First-principles data

a-InGaZnO4 (cooling rate 270 K/ps), Ga atom (bonded to 4 O; 2.34 Å from the defect) at interstitial H (charge -1; as a hydroxyl; nearest metals Ga at 2.3 Å, Ga at 2.8 Å, In at 3.3 Å, In at 3.3 Å and In at 3.6 Å) / r2SCAN (remark: not checked against measurements; a learned potential made the glass; metals trap two of the electrons, and in HSE06 such forms are almost never as stable as charge +1; without the cell's charged background, about 0.2 eV higher per unit of positive charge; with the core hole its sign may differ) / Ga 1s XPS binding energy shift (initial-state approximation) referenced to the mean of all Ga sites in the defect-free film -0.22 eV / initial-state Ga 1s core-level binding energy shift relative to the same atom in the defect-free structure -0.09 eV
clean (-111)-oriented monoclinic HfO2 surface, intact adsorbed MoO2Cl2, θ = 0.76 nm⁻² / r2SCAN on r2SCAN+rVV10 geometries / change in vacuum level on adsorption (after minus before) 0.70 eV
α-quartz SiO2(0001) with an initial geminal silanol density of 9.7 OH nm⁻², following HF adsorption at 2.8 nm⁻², reaction HF(g) → HF(surface, split or whole), simulation cell with a 1.44 nm² cross-section parallel to the surface / RPBE//r2SCAN+rVV10 (remark: not checked against measurements) / mean differential reaction energy over the range from zero to this coverage -0.55 eV / interval-averaged reaction energy (coverage from 1.4/nm² to the current coverage) -0.58 eV
PF3 adsorbed on Mo(110) / r2SCAN+rVV10//rev-vdW-DF2 (remark: the same calculation in rev-vdW-DF2 missed its lab check on binding energies) / harmonic free energy of adsorption at 10 Pa and 200 °C -0.63 eV / harmonic free energy of adsorption at 10 Pa and 300 °C -0.38 eV / harmonic free energy of adsorption at 10 Pa and 400 °C -0.14 eV